When an In atom (bonded to 5 O; to 6 O without the defect; 2.66 Å from the defect) at an O vacancy holding one H (charge -1; as H on metal; the missing O was bonded to 2 In, 1 Ga and 1 Zn; nearest metals In at 1.9 Å, Ga at 1.9 Å, Zn at 2.0 Å, In at 2.7 Å and Ga at 3.6 Å) in amorphous InGaZnO4 quenched at 270 K/ps is calculated with LAK on r²SCAN geometries (remark: such values missed their lab check, which had only other elements; a learned potential made the glass; it may ionize in a larger cell; metals trap two of the electrons, and in HSE06 such forms are almost never as stable as charge +1), the ¹¹⁵In quadrupolar coupling constant C_Q is -141 MHz.
When an In atom (bonded to 6 O and 1 H; to 6 O without the defect; 2.01 Å from the defect) at interstitial H (charge -1; as H on metal; nearest metals Ga at 1.9 Å, In at 2.0 Å, Zn at 2.5 Å, In at 3.0 Å and In at 3.1 Å) in amorphous indium gallium zinc oxide with an atomic ratio of In:Ga:Zn = 2:1:1 is calculated with LAK on r²SCAN geometries (remark: such values missed their lab check, which had only other elements; a learned potential made the glass; usually not the lowest form at this charge), the ¹¹⁵In quadrupolar coupling constant C_Q is 123 MHz.